DFT results

Au2Bi3 (C2/c); r²SCAN+rVV10; average Bader volume of Au 25.0 Å3; average Bader volume of Bi 29.2 Å3
AuAgMg3 (C2/m); r2SCAN; average Bader volume of Mg 7.4 Å3; average Bader volume of Ag 33.2 Å3; average Bader volume of Au 37.5 Å3
Mg5CaNaKSi8O22F2 (C2); r2SCAN; average Bader volume of K 19.1 Å3; average Bader volume of Na 8.5 Å3; average Bader volume of Ca 11.9 Å3; average Bader volume of Mg 4.5 Å3; average Bader volume of Si 2.8 Å3; average Bader volume of O 15.5 Å3
GaAgTeSe (I2_12_12_1); r²SCAN+rVV10; average Bader volume of Ag 23.9 Å3; average Bader volume of Ga 16.3 Å3; average Bader volume of Te 37.7 Å3; average Bader volume of Se 30.9 Å3
Rb2SrOs2O7 (I4/mmm); r2SCAN; average Bader volume of Rb 23.2 Å3; average Bader volume of Sr 15.3 Å3; average Bader volume of Os 10.6 Å3; average Bader volume of O 12.6 Å3
BiInPt (F-43m); r2SCAN; average Bader volume of Pt 25.3 Å3; average Bader volume of In 20.9 Å3; average Bader volume of Bi 26.3 Å3
Mn2WHf (P4/mmm); r2SCAN; average Bader volume of Hf 13.4 Å3; average Bader volume of W 16.2 Å3; average Bader volume of Mn 13.7 Å3
In7AgSr2 (P-4m2); r2SCAN; average Bader volume of Sr 22.3 Å3; average Bader volume of Ag 26.4 Å3; average Bader volume of In 29.7 Å3
CdCs3H5 (I4/mcm); r2SCAN; average Bader volume of Cs 40.0 Å3; average Bader volume of Cd 25.1 Å3; average Bader volume of H 15.5 Å3
Mn4OF6 (P4_2/nmc); r²SCAN+U; average Bader volume of Mn 10.2 Å3; average Bader volume of O 15.4 Å3; average Bader volume of F 12.7 Å3
MnNiNd2O6 (P2_1/c); r²SCAN+U; average Bader volume of Nd 15.5 Å3; average Bader volume of Ni 8.1 Å3; average Bader volume of Mn 6.5 Å3; average Bader volume of O 11.4 Å3
CaScIn4O8 (R3m); r2SCAN; average Bader volume of Ca 13.5 Å3; average Bader volume of Sc 8.6 Å3; average Bader volume of In 13.9 Å3; average Bader volume of O 14.9 Å3
C14H14CoO7 (C2/c); r²SCAN+rVV10; average Bader volume of Co 9.2 Å3; average Bader volume of H 4.2 Å3; average Bader volume of C 9.9 Å3; average Bader volume of O 16.3 Å3
Nb3Ti (P4/mmm); r2SCAN; average Bader volume of Ti 12.8 Å3; average Bader volume of Nb 19.5 Å3
Ca2SiS4 (P21/m); r2SCAN; average Bader volume of Ca 13.8 Å3; average Bader volume of Si 5.3 Å3; average Bader volume of S 30.8 Å3
CoNiCuSe4 (Imma); r2SCAN; average Bader volume of Cu 14.9 Å3; average Bader volume of Ni 10.5 Å3; average Bader volume of Co 10.2 Å3; average Bader volume of Se 22.5 Å3